When the point defect S_O (next to 2 Cd and 2 Zn) in orthorhombic CdO₅Zn₄ [Imm2] (1 in 15) is calculated with DFT (r2SCAN), the calculated largest E_g near the Fermi energy is 0.823 eV and the calculated gap between the highest occupied and lowest unoccupied levels is 0.823 eV. We ran rMGGAC on the point defect Pd_Si in trigonal diiron silicide [P-3m1] (1 in 12) and found that its D(E) averaged from about 0.4 eV below to about 0.4 eV above E_F is 0.717 states/eV per atom, its spin polarization near E_F is -40.43 %, its net spin magnetization integrated over the cell is 49.08 μB and its max. atomic spin moment m_s is 2.739 μB. We ran DFT (PBEsol) on the (10-10) surface of hexagonal AtOTl₃ [P6₃/mmc] (12.4 Å film) and found that its electron affinity χ is 3.57 eV. When the (110) surface of tetragonal Al₂MoW [P4mm] (4.6 Å film) is calculated with mBEEF, the D(E) averaged from about 0.2 eV below to about 0.2 eV above E_F is 0.348 states/eV per atom. We ran MACE-MPA-0 (machine-learned potential) on the (100) surface of monoclinic GeO₈Sn₂Zn₂ [C2/m] (15.6 Å film) and found that its surface energy σ is 0.26 J/m². When a neutral Al-on-Y antisite in YAl [Pm-3m] (32-atom cell, Al-rich) is calculated with DFT (LDA) (remark: doubtful: it includes the strain energy of another functional's geometry), the E_f is 0.46 eV. We ran hybrid DFT (HSE06) on monoclinic Lu₄O₂S₂Te₃ [C2] and found that its calculated E_gap is 1.68 eV. When the (10-10) surface of rhombohedral CdPb₃S₂Se₂ [R-3m] (3.6 Å film) is calculated with DFT (PBEsol), the electron affinity χ is 4.32 eV. When Ge substituting for As (site 5 of 6) in Ga4PAs3 [Pm] (1 in 12) is calculated with r²SCAN+rVV10+SOC (remark: doubtful: it includes the strain energy of another functional's geometry), the substitution energy E_sub is 1.40 eV. When the (110) surface of cubic AlCr₂Fe [F-43m] (6.0 Å film) is calculated with DFT (PBEsol) (remark: doubtful), the surface energy σ is 2.60 J/m². We ran HSE12s on Cr substituting for W (3-fold site) in Nb2WAlC2 [P3m1] (1 in 8) (remark: doubtful: the cells may differ in a second way, such as a distortion that only some of them made, so their differences needn't come from the stated change) and found that its D(E) averaged from about 0.4 eV below to about 0.4 eV above E_F is 0.331 states/eV per atom. When cubic IrMo₃ [Pm-3n] is calculated with TM, the D(E) averaged from about 0.4 eV below to about 0.4 eV above E_F is 1.096 states/eV per atom. We ran hybrid DFT (HSE06) on the (001) surface of monoclinic ClLaO₂Pb [P2₁/m] (15.8 Å film) and found that its surface energy σ is 0.34 J/m². We ran BLYP on rhombohedral C₄HfMoZr₂ [R3m] and found that its D(E) averaged from about 0.2 eV below to about 0.2 eV above E_F is 0.249 states/eV per atom. When triclinic O₁₂Sc₇Sn [P1] (middle pair) is calculated with hybrid DFT (HSE06), the closest separation of the Sn atom pair is 3.816 Å. When the point defect Pd_Ni in monoclinic Li₂NiO₃ [C2/m] (1 in 12) is calculated with mBJ, the calculated largest E_g near the Fermi energy is 2.335 eV and the calculated gap between the highest occupied and lowest unoccupied levels is 2.335 eV.